Relaxed structures from a DFT study of Mg at the (11-22)[1-100] symmetric tilt grain boundary in hcp Ru

They can include metastable forms and reference structures, such as a clean host or a free molecule. Learned potentials proposed many of the starting structures, and made any amorphous part.

A bicrystal and its third vector (MgRu175), relaxed in r2SCAN:
176
Lattice="9.3673 5.0477 0 0 10.0955 -0.0001 0.0001 -0.0003 25.3876" pbc="T T T"
Ru 0.764 2.329 0
Ru 1.581 4.854 0
Ru 6.264 4.853 0.001
Ru 0.764 7.377 0
Ru 5.447 7.376 0
Ru 1.581 9.901 0
Ru 6.264 9.9 0
Ru 5.449 12.424 0
Ru 3.113 3.064 1.248
Ru 8.6 5.587 1.249
Ru 3.11 8.112 1.249
Ru 7.796 8.111 1.249
Ru 3.917 10.634 1.249
Ru 8.6 10.635 1.25
Ru 7.794 13.159 1.249
Ru 3.917 5.589 1.251
Ru 1.582 1.25 2.324
Ru 0.763 3.774 2.324
Ru 5.447 3.772 2.325
Ru 1.582 6.297 2.322
Ru 6.266 6.297 2.322
Ru 0.762 8.82 2.324
Ru 5.447 8.821 2.324
Ru 6.266 11.346 2.324
Ru 3.12 4.496 3.506
Ru 7.803 4.497 3.507
Ru 3.909 7.019 3.505
Ru 8.593 7.019 3.506
Ru 3.12 9.544 3.506
Ru 7.803 9.543 3.506
Ru 3.909 12.067 3.505
Ru 8.592 12.067 3.505
Ru 1.563 2.691 4.62
Ru 0.783 5.216 4.621
Ru 5.465 5.216 4.622
Ru 1.563 7.742 4.622
Ru 6.246 7.741 4.624
Ru 0.781 10.264 4.622
Ru 5.466 10.261 4.626
Ru 6.246 12.787 4.621
Ru 3.906 3.427 5.787
Ru 3.122 5.956 5.781
Ru 7.805 5.955 5.784
Ru 3.907 8.479 5.781
Ru 8.59 8.479 5.785
Ru 3.123 11.002 5.783
Ru 7.805 11.001 5.784
Ru 8.591 13.524 5.785
Ru 0.78 1.615 6.907
Ru 1.565 4.144 6.904
Ru 6.247 4.14 6.911
Ru 0.78 6.667 6.903
Ru 5.464 6.66 6.909
Ru 1.564 9.191 6.902
Ru 6.248 9.187 6.905
Ru 5.465 11.716 6.903
Ru 3.125 2.358 8.065
Ru 3.908 4.878 8.061
Ru 8.587 4.875 8.065
Ru 3.124 7.399 8.066
Ru 7.809 7.403 8.069
Ru 3.904 9.927 8.081
Ru 8.592 9.923 8.067
Ru 7.807 12.45 8.066
Ru 0.778 3.077 9.186
Ru 5.462 3.074 9.203
Ru 1.564 5.599 9.182
Ru 6.253 5.6 9.181
Ru 0.781 8.113 9.181
Ru 5.46 8.118 9.187
Ru 1.57 10.648 9.184
Ru 6.247 10.649 9.182
Ru 3.099 3.816 10.348
Ru 3.921 11.343 10.335
Ru 3.924 6.298 10.38
Ru 8.617 6.325 10.368
Ru 3.109 8.831 10.363
Ru 7.792 8.849 10.367
Ru 8.606 11.37 10.377
Ru 7.793 13.901 10.363
Ru 0.782 4.505 11.445
Ru 5.476 4.529 11.433
Ru 1.573 7.036 11.439
Ru 6.265 7.04 11.438
Ru 0.765 9.545 11.44
Ru 5.45 9.554 11.448
Ru 6.301 12.068 11.43
Ru 1.53 1.964 11.452
Mg 3.944 2.639 12.694
Ru 7.803 5.242 12.694
Ru 3.11 5.276 12.694
Ru 3.921 7.759 12.694
Ru 8.598 7.773 12.694
Ru 3.076 10.215 12.694
Ru 7.799 10.284 12.694
Ru 8.617 12.81 12.694
Ru 1.529 1.963 13.936
Ru 0.782 4.505 13.943
Ru 1.573 7.035 13.949
Ru 6.264 7.039 13.95
Ru 0.765 9.544 13.948
Ru 5.45 9.554 13.94
Ru 5.476 4.528 13.956
Ru 6.301 12.067 13.958
Ru 3.099 3.815 15.04
Ru 3.924 6.297 15.008
Ru 8.618 6.325 15.02
Ru 3.109 8.83 15.025
Ru 7.792 8.848 15.022
Ru 8.606 11.369 15.011
Ru 7.793 13.9 15.026
Ru 3.921 11.342 15.053
Ru 0.778 3.077 16.202
Ru 5.462 3.073 16.186
Ru 1.564 5.598 16.206
Ru 6.254 5.6 16.207
Ru 0.781 8.112 16.207
Ru 5.46 8.118 16.201
Ru 1.57 10.648 16.204
Ru 6.248 10.648 16.206
Ru 3.125 2.357 17.324
Ru 3.908 4.877 17.327
Ru 8.587 4.875 17.323
Ru 3.124 7.399 17.323
Ru 7.809 7.403 17.32
Ru 3.904 9.927 17.308
Ru 8.592 9.922 17.321
Ru 7.808 12.45 17.322
Ru 0.78 1.615 18.482
Ru 1.565 4.143 18.484
Ru 6.247 4.14 18.477
Ru 0.78 6.666 18.485
Ru 5.464 6.659 18.479
Ru 1.565 9.19 18.486
Ru 6.248 9.187 18.483
Ru 5.465 11.715 18.485
Ru 3.906 3.426 19.601
Ru 3.122 5.956 19.607
Ru 7.805 5.954 19.604
Ru 3.908 8.479 19.608
Ru 8.591 8.478 19.604
Ru 3.124 11.002 19.605
Ru 7.806 11 19.604
Ru 8.592 13.523 19.603
Ru 1.563 2.691 20.768
Ru 0.783 5.215 20.767
Ru 5.465 5.216 20.766
Ru 1.563 7.742 20.766
Ru 6.246 7.741 20.765
Ru 0.781 10.263 20.766
Ru 5.467 10.261 20.763
Ru 6.246 12.786 20.767
Ru 3.12 4.496 21.883
Ru 7.804 4.497 21.882
Ru 3.909 7.018 21.883
Ru 8.593 7.019 21.882
Ru 3.121 9.544 21.882
Ru 7.803 9.543 21.882
Ru 3.909 12.067 21.883
Ru 8.592 12.067 21.883
Ru 1.582 1.25 23.064
Ru 0.763 3.773 23.064
Ru 5.447 3.772 23.064
Ru 1.582 6.297 23.066
Ru 6.266 6.297 23.066
Ru 0.762 8.82 23.064
Ru 5.447 8.821 23.064
Ru 6.266 11.346 23.064
Ru 3.113 3.064 24.14
Ru 3.917 5.588 24.137
Ru 8.6 5.586 24.139
Ru 3.11 8.112 24.14
Ru 7.796 8.111 24.139
Ru 3.917 10.634 24.139
Ru 8.6 10.634 24.139
Ru 7.794 13.159 24.139

A bicrystal and its third vector (MgRu43), relaxed in r2SCAN:
44
Lattice="4.6836 0 -0.0001 0 5.0477 -0.0001 -0.0008 -0.0006 25.4207" pbc="T T T"
Ru 0.763 2.332 0.001
Ru 1.577 4.856 0
Ru 3.107 3.068 1.248
Ru 3.913 0.543 1.251
Ru 1.578 1.254 2.323
Ru 0.759 3.774 2.325
Ru 3.906 1.973 3.505
Ru 3.118 4.5 3.506
Ru 0.779 0.169 4.626
Ru 1.56 2.697 4.623
Ru 3.119 0.913 5.777
Ru 3.904 3.431 5.784
Ru 0.777 1.619 6.908
Ru 1.561 4.148 6.91
Ru 3.122 2.358 8.062
Ru 3.906 4.879 8.066
Ru 1.567 0.561 9.179
Ru 0.778 3.069 9.209
Ru 3.103 3.815 10.339
Ru 3.92 1.239 10.356
Ru 0.791 4.523 11.433
Ru 1.58 1.971 11.461
Ru 3.105 0.125 12.711
Mg 3.95 2.632 12.71
Ru 1.579 1.968 13.961
Ru 0.79 4.52 13.988
Ru 3.92 1.237 15.065
Ru 3.102 3.813 15.082
Ru 1.566 0.558 16.243
Ru 0.778 3.067 16.212
Ru 3.121 2.356 17.359
Ru 3.905 4.877 17.355
Ru 0.776 1.617 18.513
Ru 1.56 4.146 18.511
Ru 3.118 0.911 19.644
Ru 3.903 3.429 19.637
Ru 0.778 0.168 20.796
Ru 1.559 2.695 20.798
Ru 3.906 1.971 21.916
Ru 3.117 4.498 21.915
Ru 1.577 1.252 23.098
Ru 0.759 3.773 23.096
Ru 3.913 0.541 24.171
Ru 3.107 3.065 24.173
